Boltzmann equation in r2SCAN, with Te's mass set to 72.6 run on Ga2GeTe [I-42d, tetragonal], temperature: 300, grain: 20, mass of: Te, mass: 72.6 finished: mean LTC at 300 K and 20 nm grain size from BTE calculations with the r2SCAN meta-GGA after changing one element's atomic mass = 2.72 W/mK
Boltzmann equation in r2SCAN, with Hf's mass set to 89 run on scheelite-type hafnium germanate, temperature: 300, grain: 20, mass of: Hf, mass: 89.0 finished: mean LTC at 300 K and 20 nm grain size from BTE calculations with the r2SCAN meta-GGA after changing one element's atomic mass = 6.00 W/mK
Boltzmann equation in r2SCAN, with Hg's mass set to 112.4 run on MgHg2CdTe4 [I-42m], temperature: 300, grain: 20, mass of: Hg, mass: 112.4 finished: mean LTC at 300 K and 20 nm grain size from BTE calculations with the r2SCAN meta-GGA after changing one element's atomic mass = 0.52 W/mK
Boltzmann equation in r2SCAN+rVV10, with S's mass set to 79 run on ordered ZnTe0.25S0.75 [R3m, rhombohedral], temperature: 300, grain: 20, mass of: S, mass: 79.0 finished: mean LTC at 300 K and 20 nm grain size from BTE calculations with the r2SCAN meta-GGA after changing one element's atomic mass = 3.34 W/mK
Boltzmann equation in r2SCAN, with Al's mass set to 69.7 run on ordered Sc0.25Al0.75N [Cm, monoclinic], temperature: 300, grain: 20, mass of: Al, mass: 69.7 finished: mean LTC at 300 K and 20 nm grain size from BTE calculations with the r2SCAN meta-GGA after changing one element's atomic mass = 13.25 W/mK
Boltzmann equation in r2SCAN, with Mg's mass set to 65.4 run on MgZn3S4 [P-43m], temperature: 300, grain: 20, mass of: Mg, mass: 65.4 finished: mean LTC at 300 K and 20 nm grain size from BTE calculations with the r2SCAN meta-GGA after changing one element's atomic mass = 3.83 W/mK
Boltzmann equation in r2SCAN, with Zn's mass set to 14 run on zinc carbodiimide (ZnCN2) [I-42d, tetragonal], temperature: 300, grain: 20, mass of: Zn, mass: 14.0 finished: mean LTC at 300 K and 20 nm grain size from BTE calculations with the r2SCAN meta-GGA after changing one element's atomic mass = 3.54 W/mK
Boltzmann equation in r2SCAN, with S's mass set to 79 run on stannite-type CuZn2GaS4, temperature: 300, grain: 20, mass of: S, mass: 79.0 finished: mean LTC at 300 K and 20 nm grain size from BTE calculations with the r2SCAN meta-GGA after changing one element's atomic mass = 2.66 W/mK
Boltzmann equation in r2SCAN, with Zn's mass set to 24.3 run on Zn2PN3 [Cmc21, orthorhombic], temperature: 300, grain: 20, mass of: Zn, mass: 24.3 finished: mean LTC at 300 K and 20 nm grain size from BTE calculations with the r2SCAN meta-GGA after changing one element's atomic mass = 7.51 W/mK
Boltzmann equation in r2SCAN, with Na's mass set to 6.9 run on chalcopyrite NaPN2 [I-42d], temperature: 300, grain: 20, mass of: Na, mass: 6.9 finished: mean LTC at 300 K and 20 nm grain size from BTE calculations with the r2SCAN meta-GGA after changing one element's atomic mass = 9.17 W/mK
Boltzmann equation in r2SCAN, with V's mass set to 180.9 run on LaVN3 [P1, triclinic], temperature: 300, grain: 20, mass of: V, mass: 180.9 finished: mean LTC at 300 K and 20 nm grain size from BTE calculations with the r2SCAN meta-GGA after changing one element's atomic mass = 3.14 W/mK
Boltzmann equation in r2SCAN+rVV10, with Mg's mass set to 6.9 run on ilmenite-type MgGeO3 [R-3], temperature: 300, grain: 20, mass of: Mg, mass: 6.9 finished: mean LTC at 300 K and 20 nm grain size from BTE calculations with the r2SCAN meta-GGA after changing one element's atomic mass = 6.16 W/mK
Boltzmann equation in r2SCAN, with Cu's mass set to 24.3 run on chalcopyrite copper aluminum sulfide, temperature: 300, grain: 20, mass of: Cu, mass: 24.3 finished: mean LTC at 300 K and 20 nm grain size from BTE calculations with the r2SCAN meta-GGA after changing one element's atomic mass = 2.90 W/mK
Boltzmann equation in r2SCAN, with O's mass set to 60 run on BaLu2O4 [Pnma, orthorhombic], temperature: 300, grain: 20, mass of: O, mass: 60.0 finished: mean LTC at 300 K and 20 nm grain size from BTE calculations with the r2SCAN meta-GGA after changing one element's atomic mass = 2.22 W/mK
Boltzmann equation in r2SCAN, with S's mass set to 8 run on hexagonal lanthanum oxysulphide, temperature: 300, grain: 20, mass of: S, mass: 8.0 finished: mean LTC at 300 K and 20 nm grain size from BTE calculations with the r2SCAN meta-GGA after changing one element's atomic mass = 3.30 W/mK
Boltzmann equation in r2SCAN, with O's mass set to 4 run on cubic BaSnO3 [Pm-3m], temperature: 300, grain: 20, mass of: O, mass: 4.0 finished: mean LTC at 300 K and 20 nm grain size from BTE calculations with the r2SCAN meta-GGA after changing one element's atomic mass = 6.96 W/mK